First-principles data

Compound & System & Method & Remark & Result \\
\hline
amorphous SiO2 & one triplet O2 molecule, at one cell's bottleneck, in a ring of 9 Si and 9 O atoms, centred 2.66 Å from the nearest atom of the undisturbed glass, closest contact O to O 2.73 Å & rev-vdW-DF2 on r²SCAN+rVV10 geometries & not checked against measurements; a learned potential made the glass; the search can miss sites where the gas takes an electron or reacts & activation energy for permeation, from the gas phase to the top of the easiest path through the glass 0.01 eV; energy barrier for diffusion along the easiest path through the glass (highest point minus lowest-energy site) 0.22 eV \\
CH2-bridged OSG (SiCOH) with CH2 at 25% of the bridging sites (modeled as Si32C16O48H32) & one CH4 molecule & rev-vdW-DF2 on r²SCAN+rVV10 geometries & not checked against measurements; the glass is a bond-switching model; in some cells one of the path's saddles is unconfirmed, so the barrier may be too low & energy barrier for permeation from the gas phase to the highest saddle point on the most favourable path through the glass, median across 5 simulation cells 0.99 eV; migration barrier from the lowest-energy site to the highest saddle point on the most favorable path through the glass, median across 5 simulation cells 1.26 eV \\
porous organosilicate glass (SiCOH) with two methyl groups to three Si (modelled as Si27C18O45H54) & one Ne atom & PBE0-D3(BJ) on r²SCAN+rVV10 geometries & not checked against measurements; the glass is a bond-switching model; in some cells what the saddle joins is unconfirmed, or a lower path may be missing, or the top is approximate, as no saddle converged & energy barrier for permeation from the gas phase to the highest saddle point on the most favourable path through the glass, median across 5 simulation cells -0.04 eV; migration barrier from the lowest-energy site to the highest saddle point on the most favorable path through the glass, median across 5 simulation cells 0.02 eV \\
Si32P4O74 supercell representing PSG with Si/P = 8 & one Ne atom, at the bottleneck of one simulation cell, within a ring of 5 Si, 1 P and 6 O, centered 2.13 Å from the nearest atom of the unperturbed glass, shortest contact Ne···O 2.40 Å & r²SCAN on r²SCAN+rVV10 geometries & not checked against measurements; the glass is a bond-switching model & activation energy for permeation, from the gas phase to the top of the easiest path through the glass 0.62 eV; energy barrier for diffusion along the easiest path through the glass (highest point minus lowest-energy site) 0.68 eV \\
hydrogenated a-SiC containing 42 atom % H (Si40C44H60 supercell) & one H2O molecule, at the bottleneck of one simulation cell, centered 1.4 Å from the nearest atom of the unperturbed glass, shortest guest–host contact H···H 1.45 Å & PBE0-D3(BJ) on r²SCAN+rVV10 geometries & not checked against measurements; the glass is a bond-switching model & activation energy for permeation, from the gas phase to the top of the easiest path through the glass 0.37 eV; energy barrier for diffusion along the easiest path through the glass (highest point minus lowest-energy site) 0.75 eV \\
7 at.% F-doped silica glass (SiOF) modeled as Si36F8O68 & one NH3 molecule, at the bottleneck found in one amorphous cell, encircled by 10 Si and 10 O atoms, centered 1.72 Å from the closest unperturbed network atom, N and Si making the closest contact at 2.00 Å & r²SCAN+rVV10 & not checked against measurements; the glass is a bond-switching model & activation energy for permeation, from the gas phase to the top of the easiest path through the glass 0.22 eV; energy barrier for diffusion along the easiest path through the glass (highest point minus lowest-energy site) 0.69 eV; ZPE correction to the activation energy of permeation 0.15 eV \\
borophosphosilicate glass with a 3:2:14 molar ratio of boron to phosphorus to silicon (model composition Si28B6P4O75) & one N2 molecule, at one cell's bottleneck, in a ring of 5 Si, 1 B, 1 P and 7 O atoms, centred 2.26 Å from the nearest atom of the undisturbed glass, closest contact N to B 2.54 Å & r²SCAN on r²SCAN+rVV10 geometries & not checked against measurements; the glass is a bond-switching model & activation energy for permeation, from the gas phase to the top of the easiest path through the glass 0.96 eV; energy barrier for diffusion along the easiest path through the glass (highest point minus lowest-energy site) 0.96 eV \\
amorphous Si3N4 & one Ne atom & r²SCAN+rVV10 & not checked against measurements; a learned potential made the glass; in some cells the top is approximate, as no saddle converged & energy barrier for permeation from the gas phase to the highest saddle point on the most favourable path through the glass, median across 5 simulation cells 4.38 eV; permeation barrier including zero-point energy, from the gas phase to the top of the easiest path through the glass (median over 5 cells) 4.43 eV; migration barrier from the lowest-energy site to the highest saddle point on the most favorable path through the glass, median across 5 simulation cells 4.11 eV; migration energy Em including zero-point energy (highest point of the easiest path across the glass, relative to the most stable site, 5-cell median) 4.13 eV \\
hydrogenated amorphous silicon carbonitride (a-SiCN:H, 21 at.% H, Si46N32C26H28 cell) & one H2O molecule, at the bottleneck of one simulation cell, within a ring of 9 Si, 4 C and 5 N, centered 1.68 Å from the nearest atom of the unperturbed glass, shortest contact H···N 1.52 Å & PBE0-D3(BJ) on r²SCAN+rVV10 geometries & not checked against measurements; the glass is a bond-switching model; for the intact gas, which may also react with the glass & activation energy for permeation, from the gas phase to the top of the easiest path through the glass 0.56 eV; energy barrier for diffusion along the easiest path through the glass (highest point minus lowest-energy site) 1.25 eV \\
hydrogenated amorphous carbon (a-C:H, 36 at.% H, C96H54 cell) & one CO molecule, bottleneck of a single cell, C17 ring, center 1.63 Å from nearest unperturbed host atom, min. contact O–H 2.03 Å & r²SCAN+rVV10 & not checked against measurements; the glass is a bond-switching model; for the intact gas, which may also react with the glass & activation energy for permeation, from the gas phase to the top of the easiest path through the glass 1.69 eV; energy barrier for diffusion along the easiest path through the glass (highest point minus lowest-energy site) 1.91 eV; ZPE correction to the activation energy of permeation 0.06 eV \\
amorphous hydrogenated silicon nitride (SiN:H) with 20 atomic percent hydrogen (simulation cell Si44N62H26) & one N2 molecule, one supercell's bottleneck, ring window of 7 Si + 7 N atoms, centered 1.82 Å from the nearest atom of the guest-free host, minimum contact distance d(N–H) = 2.21 Å & rev-vdW-DF2 on r²SCAN+rVV10 geometries & not checked against measurements; the glass is a bond-switching model; for the intact gas, which may also react with the glass & activation energy for permeation, from the gas phase to the top of the easiest path through the glass 2.79 eV; energy barrier for diffusion along the easiest path through the glass (highest point minus lowest-energy site) 2.25 eV \\
amorphous phase of Al2SiO5 & one H2 molecule, at the bottleneck of one simulation cell, within a ring of 3 Al, 3 Si and 6 O, centered 1.74 Å from the nearest atom of the unperturbed glass, shortest contact H···O 2.06 Å & PBE0-D3(BJ) on r²SCAN+rVV10 geometries & not checked against measurements; a learned potential made the glass & activation energy for permeation, from the gas phase to the top of the easiest path through the glass 0.81 eV; energy barrier for diffusion along the easiest path through the glass (highest point minus lowest-energy site) 0.90 eV \\
amorphous SiO2 with one OH group to six Si (modelled as Si36O75H6) & one H2O molecule, at one cell's bottleneck, in a ring of 7 Si and 7 O atoms, centred 2.25 Å from the nearest atom of the undisturbed glass, closest contact H to O 1.62 Å & r²SCAN+rVV10 & not checked against measurements; the glass is a bond-switching model; a lower path may be missing & activation energy for permeation, from the gas phase to the top of the easiest path through the glass 0.33 eV; energy barrier for diffusion along the easiest path through the glass (highest point minus lowest-energy site) 1.18 eV; ZPE correction to the activation energy of permeation 0.13 eV \\
borosilicate glass with four B to 15 Si (modelled as Si30B8O72) & one H2 molecule, at one cell's bottleneck, in a ring of 7 Si, 3 B and 10 O atoms, centred 2.49 Å from the nearest atom of the undisturbed glass, closest contact H to O 2.40 Å & rev-vdW-DF2 on r²SCAN+rVV10 geometries & not checked against measurements; the glass is a bond-switching model; one of the path's saddles is unconfirmed, so the barrier may be too low & activation energy for permeation, from the gas phase to the top of the easiest path through the glass 0.13 eV; energy barrier for diffusion along the easiest path through the glass (highest point minus lowest-energy site) 0.27 eV \\
hydrogenated amorphous silicon carbonitride (a-SiCN:H, 39 at.% H, Si36N22C28H54 cell) & one H2O molecule, at the bottleneck of one cell, ring of 13 Si, 10 C and 3 N atoms, centered 1.92 Å from the nearest atom of the unperturbed glass, shortest contact H–H 1.95 Å & rev-vdW-DF2 on r²SCAN+rVV10 geometries & not checked against measurements; the glass is a bond-switching model; for the intact gas, which may also react with the glass & activation energy for permeation, from the gas phase to the top of the easiest path through the glass 0.28 eV; energy barrier for diffusion along the easiest path through the glass (highest point minus lowest-energy site) 0.82 eV \\
low-k organosilicate glass (SiCOH) with a 1:3 CH3:Si ratio (Si30C10O55H30 supercell) & one HF molecule, at the migration bottleneck of one glass model, centred 1.54 Å from the nearest atom before gas insertion, tightest contact 2.21 Å from guest H to host O & r²SCAN on r²SCAN+rVV10 geometries & not checked against measurements; the glass is a bond-switching model & activation energy for permeation, from the gas phase to the top of the easiest path through the glass 0.03 eV; energy barrier for diffusion along the easiest path through the glass (highest point minus lowest-energy site) 0.42 eV \\
amorphous phase of Ta2O5 & one Ar atom & r²SCAN on r²SCAN+rVV10 geometries & not checked against measurements; a learned potential made the glass; in some cells one of the path's saddles is unconfirmed, so the barrier may be too low & energy barrier for permeation from the gas phase to the highest saddle point on the most favourable path through the glass, median across 5 simulation cells 3.56 eV; migration barrier from the lowest-energy site to the highest saddle point on the most favorable path through the glass, median across 5 simulation cells 3.07 eV \\
amorphous carbon-doped silicon oxide (SiCOH) with a methyl/Si molar ratio of unity (represented by Si22C22O33H66) & one HCl molecule, at the bottleneck of one simulation cell, centered 1.66 Å from the nearest atom of the unperturbed glass, shortest guest–host contact H···H 1.85 Å & r²SCAN on r²SCAN+rVV10 geometries & not checked against measurements; the glass is a bond-switching model; a lower path may be missing & activation energy for permeation, from the gas phase to the top of the easiest path through the glass 0.30 eV; energy barrier for diffusion along the easiest path through the glass (highest point minus lowest-energy site) 0.55 eV \\
amorphous phase of Si2N2O & one N2 molecule, guest in the ring of 8 Si, 6 N and 2 O forming one cell's bottleneck, centered 1.54 Å from the nearest atom of the guest-free glass, with a closest N–O contact of 2.27 Å & r²SCAN on r²SCAN+rVV10 geometries & not checked against measurements; a learned potential made the glass; for the intact gas, which may also react with the glass & activation energy for permeation, from the gas phase to the top of the easiest path through the glass 4.74 eV; energy barrier for diffusion along the easiest path through the glass (highest point minus lowest-energy site) 3.82 eV \\
amorphous phase of Al2O3 & one H2 molecule, closest guest–host pair H···O at 1.76 Å, in one cell's bottleneck, bounded by a ring of 5 Al plus 5 O and centred 1.77 Å from the nearest atom of the glass without the guest & PBE0-D3(BJ) on r²SCAN+rVV10 geometries & not checked against measurements; a learned potential made the glass & activation energy for permeation, from the gas phase to the top of the easiest path through the glass 1.35 eV; energy barrier for diffusion along the easiest path through the glass (highest point minus lowest-energy site) 1.46 eV \\
amorphous phase of Si4O5N2 & one H2 molecule, at the bottleneck of one simulation cell, within a ring of 6 Si, 3 N and 3 O, centered 2.02 Å from the nearest atom of the unperturbed glass, shortest contact H···O 2.31 Å & PBE0-D3(BJ) on r²SCAN+rVV10 geometries & not checked against measurements; a learned potential made the glass & activation energy for permeation, from the gas phase to the top of the easiest path through the glass 0.39 eV; energy barrier for diffusion along the easiest path through the glass (highest point minus lowest-energy site) 0.56 eV \\
amorphous phase of HfO2 & one N2 molecule, closest guest–host pair N···O at 2.24 Å, in one cell's bottleneck, bounded by a ring of 4 Hf plus 4 O and centred 1.88 Å from the nearest atom of the glass without the guest & r²SCAN+rVV10 & not checked against measurements; a learned potential made the glass; bonds of the glass change; for the intact gas, which may also react with the glass; a lower path may be missing & activation energy for permeation, from the gas phase to the top of the easiest path through the glass 4.06 eV; energy barrier for diffusion along the easiest path through the glass (highest point minus lowest-energy site) 2.73 eV; ZPE correction to the activation energy of permeation 0.06 eV \\
amorphous SiOCN with 11 at.% H (Si40O40N18C10H14 model) & one triplet O2 molecule, at the bottleneck of one cell, ring of 7 Si, 2 N and 5 O atoms, centered 1.73 Å from the nearest atom of the unperturbed glass, shortest contact O–O 2.37 Å & r²SCAN+rVV10 & not checked against measurements; the glass is a bond-switching model; the search can miss sites where the gas takes an electron or reacts & activation energy for permeation, from the gas phase to the top of the easiest path through the glass 1.56 eV; energy barrier for diffusion along the easiest path through the glass (highest point minus lowest-energy site) 1.86 eV; ZPE correction to the activation energy of permeation 0.06 eV \\